Computed values

PBEsol+DMFT run on MnFe2Ni3 (#123) finished: largest lasting moment of a d shell in the paramagnet = 2.369 μB, largest instantaneous moment of a d shell = 2.898 μB
PBEsol+DMFT run on Mo2CoNi4Cu (#123) finished: largest lasting moment of a d shell in the paramagnet = 0.856 μB, largest instantaneous moment of a d shell = 1.968 μB, mass enhancement of the quasiparticles = 1.507
PBEsol+DMFT run on Mn2Pd4SnSb (#166) finished: largest lasting moment of a d shell in the paramagnet = 3.966 μB, largest instantaneous moment of a d shell = 4.042 μB
PBEsol+DMFT run on Sc2Ti2Sn2O (#139) finished: largest lasting moment of a d shell in the paramagnet = 0.348 μB, largest instantaneous moment of a d shell = 1.654 μB
PBEsol+DMFT run on Ti3CrPt12 (#123) finished: largest lasting moment of a d shell in the paramagnet = 4.034 μB, largest instantaneous moment of a d shell = 4.169 μB
PBEsol+DMFT run on MgMn4O8 (#5), S dopant on an O site (S_O) (site 4 of 4), 1 in 16 finished: largest lasting moment of a d shell in the paramagnet = 3.898 μB, largest instantaneous moment of a d shell = 3.978 μB
PBEsol+DMFT run on BaCu3O4 (#65) finished: largest lasting moment of a d shell in the paramagnet = 0.463 μB, largest instantaneous moment of a d shell = 0.909 μB, mass enhancement of the quasiparticles = 3.191
PBEsol+DMFT run on Fe5Pt4Pd (#10), Al dopant on a Fe site (Al_Fe) (next to 4 Fe, 2 Pd and 6 Pt), 1 in 20 finished: largest lasting moment of a d shell in the paramagnet = 2.783 μB, largest instantaneous moment of a d shell = 2.944 μB